First-principles data

GGA-PBEsol predicts that Sc on C's site in 4H-SiC [P63mc] (4H polytype, hexagonal (h) C site, charge +3, 2 unpaired electrons, Sc relaxed off the site, like an interstitial beside a vacancy) (remark: from a small supercell, whose images affect the defect strongly) has a length of each of the 2nd through 3rd shortest Sc–Si contacts, counting neighbors of Sc and of its unrelaxed position of 2.43 Å, a k_stretch(Sc–Si) for the 2nd–3rd nearest Si neighbouring Sc or its starting site of 10.3 eV/Å², a Sc–Si distance (4th to 5th nearest Si among the neighbors of Sc and of its initial site) of 2.46 Å, a radial force constant for the 4th to 5th shortest Sc–Si contacts (counting Si atoms neighbouring Sc or its unrelaxed site) of 8.5 eV/Å², a d(Sc–Si) for the 6th closest Si atom among the neighbours of Sc and of its initial site of 3.30 Å and a longitudinal spring constant between scandium and its 6th nearest silicon atom among the neighbors of its relaxed and initial positions of -0.4 eV/Å².